Simulation summary

| Compound | System | Method | Remark | Result |
|---|---|---|---|---|
| Σ29 (423)[11-2] symmetric tilt grain boundary in rock-salt MgO | - | HSE | not checked against measurements | excess energy of the grain boundary per unit area 2.349 J/m^2 |
| elementary step BH$_2$Cl* + * → BHCl* + H* on Mo(321) | - | rev-vdW-DF2 | not checked against measurements | ΔE$_{rxn}$ (species adsorbed separately) -0.29 eV |
| amorphous 4:2:3 indium-gallium-zinc oxide | O atom (bonded to 1 In, 1 Ga and 1 Zn; 3.49 Å from the defect) at interstitial H (charge -1; as H on metal; nearest metals In at 1.8 Å, Zn at 1.8 Å, Ga at 2.8 Å, In at 2.9 Å and Zn at 3.0 Å) | r²SCAN | not checked against measurements; a learned potential made the glass; usually not the lowest form at this charge; without the cell's charged background, about 0.2 eV higher per unit of positive charge; with the core hole its sign may differ | initial-state ΔBE(O 1s) vs. the O mean in the defect-free film -0.05 eV; O 1s binding energy shift in the initial-state approximation, relative to the same atom without the defect -0.05 eV |
| substitutional N at the O site in a-InGaZnO with In:Ga:Zn = 1:2:1 | at an O site originally bonded to Zn at 1.87 Å, Zn at 1.91 Å, In at 1.99 Å | HSE | a learned potential made the glass; not checked against measurements, and a related check on crystals missed; a single hole may be bound too weakly; one site in one model; includes a lasting rearrangement of the glass | (0/+) charge transition level below the CBM 1.01 eV; (−/0) charge transition level below the CBM 0.76 eV; (0/+) charge transition level above the VBM 1.85 eV; (−/0) charge transition level above the VBM 2.10 eV |
| alpha-V$_3$S | r2SCAN structure | HSE06 + Boltzmann transport with a constant mean free path | not checked against measurements | Δρ$_⊥$/ρ$_0$ (orbital, averaged over three axes, Bλ = 100 T·nm) 1.4 %; Δρ$_⊥$/ρ$_0$ (orbital, averaged over three axes, Bλ = 1000 T·nm) 46 %; three-axis-averaged longitudinal orbital magnetoresistance at Bλ = 100 T·nm 1.3 %; three-axis-averaged longitudinal orbital magnetoresistance at Bλ = 1000 T·nm 44 % |
| heavily germanium-doped InP (F-43m, 1.2×10²¹ dopant atoms/cm³ on 6.25% of the phosphorus sites) | periodic array of neutral dopants, at the undoped r2SCAN+rVV10 lattice, no spin-orbit coupling | HSE06 on r²SCAN geometries | not checked against measurements | Fermi level depth below the valence band maximum (undoped host, rigid-band approximation, same hole concentration) 0.284 eV; density of states at E$_F$ with the host bands unperturbed and E$_F$ shifted to give the same hole concentration 6.8e+21 per eV per cm³ |
| dried amorphous SiO$_2$ surface with strained, exposed Si and a free OH density of 1.4 nm⁻² | C atom (bonded to H, 2 C and Hf; one of 5 alike) of intact adsorbed HfCp(NMe2)3, coverage 0.69 per nm² | PBEsol ΔSCF on r²SCAN+rVV10 geometries | not checked against measurements; one small patch, and a learned potential made the glass; the surface is metastable, as it has a lower form; partly dissociated, with a bond stretched by over 18% | carbon 1s core-electron binding energy shift (ΔCEBE) relative to C bonded to H, 2 C and Hf in tris(dimethylamino)cyclopentadienyl hafnium vapor 1.01 eV |
| reaction Ni(CH2CHCH2)(Cp)* → Ni(cyclo[CCHCHCHCH])(CH2CHCH2)* + H* on Al/Ni-terminated NiAl(110) precovered with 3.2 I per nm² | 0.94 nm² cell | harmonic transition-state theory on optB88-vdW//rev-vdW-DF2 | the same calculation in rev-vdW-DF2 missed its lab check on clean surfaces' barriers | log10 of the forward rate constant in s⁻¹ at 200 °C 3.0; log10 of the forward rate constant in s⁻¹ at 300 °C 4.6; log10 of the forward rate constant in s⁻¹ at 400 °C 5.7; log10(reaction probability per collision from the gas) at 300 °C, site blocking by the layer ignored -5.2 |